Calculated properties

t-phase ZrO2 (P42/nmc) doped with 6.25% La (cation-site basis) and 3.12% Cl (anion-site basis), relaxed lattice parameters and positions (zero stress), one Zr30La2O62Cl2 SQS, no configurational averaging / r²SCAN+rVV10 (remark: this method missed its lab check; the tetragonal cell is distorted, and is tetragonal only on average) / energy difference from the polar Pca2_1 phase, E − E(Pca2_1) 18.3 meV per formula unit
non-polar orthorhombic (Pbcn) HfO2 with N on 1.56% of the anion sites and F on 1.56% of the anion sites, supercell of Hf32O62NF, σ_ij = 0 for all components / r²SCAN+rVV10 (remark: not checked against measurements) / energy difference from the polar Pca2_1 phase, E − E(Pca2_1) 75.2 meV per formula unit
orthorhombic antipolar Hf0.5Zr0.5O2 (space group No. 61, Pbca) containing gallium on 3.12% and phosphorus on 3.12% of its cation sites, relaxed lattice parameters and positions (zero stress), one Hf15Zr15GaPO64 SQS, no configurational averaging / HSE06 on r²SCAN+rVV10 geometries (remark: not checked against measurements) / energy difference from the polar Pca2_1 phase, E − E(Pca2_1) 6.8 meV per formula unit
tetragonal (P42/nmc) HfO2 with La on 6.25% of the cation sites and P on 6.25% of the cation sites, stress-free, one quasi-random Hf28La2P2O64 cell / DFT (LDA) (remark: the same calculation in r2SCAN+rVV10 missed its lab check; the polar phase is strongly distorted; the tetragonal cell is distorted, and is tetragonal only on average) / energy difference from the polar Pca2_1 phase, E − E(Pca2_1) -91.8 meV per formula unit